r2SCAN meta-GGA run on orthorhombic Al3 Cu1 Ru2 (Cmmm) finished: Ru 4d orbital occupancy per atom = 7.7, E_F-referenced center of mass of the occupied Ru 4d partial DOS = -2.77 eV, Cu 3d orbital occupancy per atom = 9.7, E_F-referenced center of mass of the occupied Cu 3d partial DOS = -4.06 eV, Al 3p orbital occupancy per atom = 2.1, E_F-referenced center of mass of the occupied Al 3p partial DOS = -4.42 eV
r2SCAN+rVV10 run on trigonal Cs1 Rb1 Sb2 Zn2 (P3̄m1) finished: Sb 5s orbital occupancy per atom = 1.8, band center ε_5s − E_VBM of occupied Sb states = -8.94 eV, Sb 5p orbital occupancy per atom = 4.6, band center ε_5p − E_VBM of occupied Sb states = -1.85 eV
r2SCAN meta-GGA run on monoclinic Ga4 In1 Ni1 (P2₁/m) finished: Ga 4s orbital occupancy per atom = 1.1, E_F-referenced center of mass of the occupied Ga 4s partial DOS = -6.22 eV, Ga 4p orbital occupancy per atom = 2.0, E_F-referenced center of mass of the occupied Ga 4p partial DOS = -4.19 eV
r2SCAN meta-GGA run on Zr3NiS (Pnma) finished: Zr 4d orbital occupancy per atom = 3.1, E_F-referenced center of mass of the occupied Zr 4d partial DOS = -2.09 eV, Ni 3d orbital occupancy per atom = 8.8, E_F-referenced center of mass of the occupied Ni 3d partial DOS = -2.48 eV, S 3p orbital occupancy per atom = 4.5, E_F-referenced center of mass of the occupied S 3p partial DOS = -5.69 eV
r2SCAN+rVV10 run on monoclinic C₂H₄Li₂N₂O₆S (P2₁/c) finished: H 1s orbital occupancy per atom = 0.4, band center ε_1s − E_VBM of occupied H states = -6.76 eV, S 3p orbital occupancy per atom = 1.5, band center ε_3p − E_VBM of occupied S states = -7.19 eV
r2SCAN meta-GGA run on krauskopfite (BaSi₂O₄(OH)₂·2H₂O) finished: Ba 5p orbital occupancy per atom = 5.9, band center ε_5p − E_VBM of occupied Ba states = -9.64 eV, H 1s orbital occupancy per atom = 0.4, band center ε_1s − E_VBM of occupied H states = -6.22 eV, Si 3p orbital occupancy per atom = 0.9, band center ε_3p − E_VBM of occupied Si states = -4.18 eV
r2SCAN meta-GGA run on Sr3InRhO6 (R-3c) finished: O 2p orbital occupancy per atom = 5.1, band center ε_2p − E_VBM of occupied O states = -3.10 eV
r2SCAN meta-GGA run on hexagonal Bi1 Ce1 H2 Ni1 (P6₃/mmc) finished: Ce 5d orbital occupancy per atom = 2.1, E_F-referenced center of mass of the occupied Ce 5d partial DOS = -3.44 eV, Ce 4f orbital occupancy per atom = 1.3, E_F-referenced center of mass of the occupied Ce 4f partial DOS = -0.55 eV, Ni 3d orbital occupancy per atom = 8.9, E_F-referenced center of mass of the occupied Ni 3d partial DOS = -2.47 eV
r2SCAN meta-GGA run on trigonal Cu8 In3 Mg1 (P3m1) finished: Cu 3d orbital occupancy per atom = 9.8, E_F-referenced center of mass of the occupied Cu 3d partial DOS = -3.10 eV, In 5s orbital occupancy per atom = 1.2, E_F-referenced center of mass of the occupied In 5s partial DOS = -6.13 eV, In 5p orbital occupancy per atom = 2.7, E_F-referenced center of mass of the occupied In 5p partial DOS = -3.70 eV
r2SCAN meta-GGA run on tetragonal F5 K2 Pd1 Rb1 (P4/mbm) finished: F 2p orbital occupancy per atom = 5.7, band center ε_2p − E_VBM of occupied F states = -2.79 eV
r2SCAN meta-GGA run on tetragonal In4 La5 Sr1 (P4/mmm) finished: In 5p orbital occupancy per atom = 1.9, E_F-referenced center of mass of the occupied In 5p partial DOS = -1.47 eV
r2SCAN meta-GGA run on cubic B12 K1 Np1 (Fm3̄m) finished: B 2p orbital occupancy per atom = 2.4, E_F-referenced center of mass of the occupied B 2p partial DOS = -4.26 eV
r2SCAN meta-GGA run on orthorhombic Co1 La5 Si2 (Pbam) finished: Si 3p orbital occupancy per atom = 3.0, E_F-referenced center of mass of the occupied Si 3p partial DOS = -1.57 eV
r2SCAN meta-GGA run on trigonal As2 O7 Tl4 (P3̄m1) finished: Tl 6s orbital occupancy per atom = 1.7, band center ε_6s − E_VBM of occupied Tl states = -2.80 eV, Tl 6p orbital occupancy per atom = 0.7, band center ε_6p − E_VBM of occupied Tl states = -2.92 eV, As 4s orbital occupancy per atom = 0.5, band center ε_4s − E_VBM of occupied As states = -8.69 eV
r2SCAN meta-GGA run on orthorhombic Hf1 N3 Y2 (Immm) finished: Y 4d orbital occupancy per atom = 1.6, E_F-referenced center of mass of the occupied Y 4d partial DOS = -3.99 eV, Hf 5d orbital occupancy per atom = 2.1, E_F-referenced center of mass of the occupied Hf 5d partial DOS = -4.35 eV, N 2p orbital occupancy per atom = 4.2, E_F-referenced center of mass of the occupied N 2p partial DOS = -4.27 eV
r2SCAN+rVV10 run on Nb3TeI4Cl3 (P3m1) finished: Nb 4d orbital occupancy per atom = 4.1, band center ε_4d − E_VBM of occupied Nb states = -2.29 eV, Te 5s orbital occupancy per atom = 1.8, band center ε_5s − E_VBM of occupied Te states = -10.68 eV, Te 5p orbital occupancy per atom = 4.1, band center ε_5p − E_VBM of occupied Te states = -2.25 eV